Calculated properties

compound	symmetry	system	theory	remark	result
Na2HgO2	I4/mmm	+2.4% biaxial strain in the (001) plane, other dimensions held	PW91	-	calculated bandgap 1.71 eV
zinc-blende AlN	-	(111) in-plane biaxial strain of +2%	vdW-DF-C09	-	ΔE vs. the undeformed cell 12.08 meV/atom; direction-averaged in-plane stress σip (positive for tension) 8.844 GPa
Ge₃HfO₈	#10	-	DFT-PBEsol	without LO-TO splitting	highest-frequency Γ mode without LO–TO splitting 814 cm⁻¹
zinc oxide (ZnO)	#186	-	DFT-PBEsol	-	average volume per atom 11.9 Å³ per atom
SrSbP	#129	(001) in-plane biaxial strain of +2.4%	DFT (LDA)	-	average volume per atom 28.4 Å³ per atom
tantalum vanadium nitride (TaVN₂)	#25	-	DFT-r2SCAN	without LO-TO splitting	highest-frequency Γ mode without LO–TO splitting 647 cm⁻¹
HfSSe	#156	+3% (0001) biaxial strain, out-of-plane dimension fixed	PBE0	-	calculated bandgap 2.25 eV
MgAl₇ intermetallic	#166	-	PET-OMAD-S (machine-learned potential)	-	average volume per atom 16.8 Å³ per atom
tungsten oxide (WO₂)	-	sheet	PBE+U	-	ionization potential 6.35 eV
Mo₅Ag₂ intermetallic	#69	-	DFT-PBEsol	-	DOS within ~0.2 eV of EF 0.678 states/eV per atom
yttrium scandium aluminum phosphide (YSc₂Al₂P₅)	#160	-	MACE-MPA-0 (machine-learned potential)	-	polycrystalline shear modulus in the Voigt-Reuss-Hill approximation 49.41 GPa; Young's modulus (Voigt–Reuss–Hill average) 126.2 GPa; single-crystal elastic constant C11 164.0 GPa; single-crystal elastic constant C12 59.12 GPa; single-crystal elastic constant C13 58.31 GPa; single-crystal elastic constant C33 167.9 GPa
Sn₄AsF₄Cl	#8	-	DFT (LDA)	-	calculated lowest direct band-gap energy E_dir 0.520 eV